Q: What does r2SCAN+rVV10 give for Pd ad-cluster of 5 atoms on Al(111) (minimum-energy piled-up or vertical arrangement)?
A: The shortest intracluster Pd–Pd distance is 2.68 angstrom, the shortest interatomic distance to Al in the surface is 2.36 angstrom, the total Hirshfeld spin moment of the cluster is 0.0 Bohr magnetons and the metal–support adhesion energy of the whole cluster, with the free cluster held in its adsorbed shape (positive if bound) is 13.53 eV.